First-principles data

PBE run on CeMoO4Cl (space group Pc) finished: magnetization M = 0.1 μ_B/atom
BEEF-vdW run on VOCl (space group Pmmn) finished: magnetization M = 0.7 μ_B/atom
revPBE+D3 run on tetragonal Br2 Cu1 O2 Sr2 (space group I4/mmm) finished: magnetization M = 0.0 μ_B/atom
PBE+D3 run on fluorite UO2 finished: magnetization M = 0.7 μ_B/atom